First-principles data

| compound | system | functional | remark | result |
|---|---|---|---|---|
| amorphous MoO3 with 4.1 OH per nm² (a model of molybdenum's native oxide) | tricarbonyl(trimethylenemethane)ruthenium adsorbed on a full inhibitor layer of ethanol (bound by EtOH + OH* → C2H5O* + H2O; 3.4 per nm²), 1.46 nm² cell | r²SCAN+rVV10 | one patch of a glass that a learned potential made | shortest distance from the molecule's H to the surface's O 2.31 Å; height of the precursor's Ru above the undisturbed layer's top heavy atom -0.5 Å; net Bader charge of the adsorbed molecule 0.02 e |
| amorphous SiO$_2$ with 4.1 OH per 100 Å² of surface | dicarbonyl(methylcyclopentadienyl)(nitrosyl)molybdenum adsorbed on a full inhibitor layer of (dimethylamino)trimethylsilane (bound by SiMe3(NMe2) + H* → SiC3H9* + C2H7N; 2.8 per nm²), less one molecule per cell,, 1.45 nm² cell | r²SCAN+rVV10 | one patch of a glass that a learned potential made; the slab has a lower form | shortest distance from the molecule's H to the surface's O 2.41 Å; height of the precursor's Mo above the undisturbed layer's top heavy atom 1.1 Å; net Bader charge of the adsorbed molecule -0.01 e |
| amorphous Si$_3$N$_4$ with 4.3 NH$_2$ and 4.3 NH per 100 Å² of surface | H2O adsorbed on a full inhibitor layer of octylphosphonic acid (bound by OctPO3H2 + NH2* → PC8H18O3* + NH3; 4.3 per nm²), 1.16 nm² cell | r²SCAN+rVV10 | one patch of a glass that a learned potential made; the slab has a lower form | shortest distance from the molecule's H to the surface's O 1.61 Å; shortest distance from the molecule's O to the surface's H 1.79 Å; net Bader charge of the adsorbed molecule -0.01 e |
| amorphous Ta$_2$O$_5$ with 4.7 OH per nm² after RuCpEt(CO)2 chemisorption by O-H* + RuCpEt(CO)2 → O-Ru(C$_5$H$_5$)(CO)$_2$* + C$_2$H$_6$ | H2 adsorbed, 1.27 nm² cell | r²SCAN+rVV10 | one patch of a glass that a learned potential made; the slab has a lower form | shortest distance from the molecule's H to the surface's O 2.66 Å; net Bader charge of the adsorbed molecule 0.00 e |